DFT results

Calculations on an O atom (bonded to 2 In, 1 Ga and 1 Zn; to 2 In and 1 Ga without the defect; 4.00 Å from the defect) at interstitial H (charge +1; as a hydroxyl; nearest metals Zn at 2.6 Å, Zn at 2.6 Å, Zn at 2.7 Å, In at 2.9 Å and Ga at 3.1 Å) in amorphous InGaZnO$_{4}$ generated with a cooling rate of 270 K/ps with DFT (r2SCAN) (remark: not checked against measurements; a learned potential made the glass; without the cell's charged background, about 0.2 eV higher per unit of positive charge; with the core hole its sign may differ) yield an initial-state ΔBE(O 1s) vs. the O mean in the defect-free film of 0.55 eV and an O 1s binding energy shift in the initial-state approximation, relative to the same atom without the defect of 0.45 eV. Calculations on an O atom (bonded to 1 In, 1 Ga and 2 Zn; 3.03 Å from the defect) at interstitial H (charge -1; as H on metal; nearest metals Zn at 1.7 Å, In at 1.9 Å, Zn at 2.7 Å, Ga at 2.9 Å and Zn at 3.4 Å) in amorphous In-Ga-Zn-O (In:Ga:Zn = 1:1:2) with DFT (r2SCAN) (remark: not checked against measurements; a learned potential made the glass; usually not the lowest form at this charge; includes a lasting rearrangement of the glass; without the cell's charged background, about 0.2 eV higher per unit of positive charge; with the core hole its sign may differ) yield an initial-state ΔBE(O 1s) vs. the O mean in the defect-free film of 0.30 eV and an O 1s binding energy shift in the initial-state approximation, relative to the same atom without the defect of 0.03 eV. With DFT (r2SCAN), we obtain for an O atom (bonded to 2 In, 1 Ga and 1 Zn; 2.79 Å from the defect) at an O vacancy holding one H (charge -1; as H on metal; the missing O was bonded to 4 In; nearest metals Ga at 1.7 Å, In at 1.7 Å, In at 1.8 Å, In at 3.2 Å and Zn at 3.6 Å) in amorphous In-Ga-Zn oxide (In:Ga:Zn = 4:1:1) (remark: not checked against measurements; a learned potential made the glass; it may ionize in a larger cell; metals trap two of the electrons, and in HSE06 such forms are almost never as stable as charge +1; without the cell's charged background, about 0.2 eV higher per unit of positive charge; with the core hole its sign may differ) an initial-state ΔBE(O 1s) vs. the O mean in the defect-free film of 0.05 eV and an O 1s binding energy shift in the initial-state approximation, relative to the same atom without the defect of -0.08 eV. With DFT (r2SCAN), we obtain for an O atom (bonded to 1 In and 2 Zn; 2.69 Å from the defect) at an O vacancy (charge +2; the missing O was bonded to 2 In and 2 Zn; nearest metals In at 2.2 Å, Zn at 2.3 Å, Zn at 2.4 Å, In at 2.5 Å and In at 3.4 Å) in amorphous In-Ga-Zn-O (In:Ga:Zn = 4:2:3) (remark: not checked against measurements; a learned potential made the glass; without the cell's charged background, about 0.2 eV higher per unit of positive charge; with the core hole its sign may differ) an initial-state ΔBE(O 1s) vs. the O mean in the defect-free film of -0.26 eV and an O 1s binding energy shift in the initial-state approximation, relative to the same atom without the defect of 0.33 eV.